Calculated properties

compound, system, method, remark, energy referenced to the polar Pca21 structure [meV per formula unit]
monoclinic (P21/c) ZrO2 with La on 3.12% of the cation sites and Nb on 3.12% of the cation sites, "stress-free, one quasi-random Zr30LaNbO64 cell", r2SCAN+rVV10, not checked against measurements, -25.3
Hf0.5Zr0.5O2 with the monoclinic P21/c structure and dual cation substitution by La (12.5%) and Nb (12.5%), "no applied stress, one SQS realization with cell contents Hf12Zr12La4Nb4O64", LDA, not checked against measurements, 1.6
non-polar orthorhombic (Pbcn) HfO2 with B on 12.5% of the cation sites and compensating vacancies on 3.12% of the O sites, "stress-free, one quasi-random Hf28B4O62 cell", HSE06 on r2SCAN+rVV10 geometries, not checked against measurements, 49.2
tetragonal P42/nmc ZrO2 containing 12.5 substitutional Ce atoms per 100 cation sites (dopants successively filling adjacent cation sheets normal to the polar phase's [100] direction), "no external stress, supercell composition Zr28Ce4O64", r2SCAN+rVV10, this method missed its lab check, 9.6
charge-compensated Er-doped tetragonal ZrO2 (P42/nmc) with Er on 18.8% of cation sites and vacancies on 4.69% of O sites, "no applied stress, one SQS realization with cell contents Zr26Er6O61", HSE06 on r2SCAN+rVV10 geometries, the same calculation in r2SCAN+rVV10 missed its lab check; the polar phase is strongly distorted; a more distorted form of the stress-free polar phase is lower; nearer to cubic than to tetragonal, -63.4
tetragonal (P42/nmc) ZrO2 with Ce on 3.12% of the cation sites, "stress-free, one quasi-random Zr31CeO64 cell", LDA, the same calculation in r2SCAN+rVV10 missed its lab check, 2.8
yttrium and fluorine co-doped monoclinic HfO2 (P21/c) with cation-site and anion-site dopant fractions of 3.12% and 1.56% respectively, "no applied stress, one SQS realization with cell contents Hf31YO63F", PBEsol, not checked against measurements, -57.4
charge-compensated Ba-doped tetragonal ZrO2 (P42/nmc) with Ba on 3.12% of cation sites and vacancies on 1.56% of O sites, "no applied stress, one SQS realization with cell contents Zr31BaO63", r2SCAN+rVV10, this method missed its lab check, 27.5